Computed values

Q: What does PBEsol give for the Cu2LaSbSn(1 1 0) surface in P4/nmm (4.4 Å film) (remark: doubtful: the cells may differ in a second way, such as a distortion that only some of them made, so their differences needn't come from the stated change)?
A: The surface energy is 0.93 J/m2.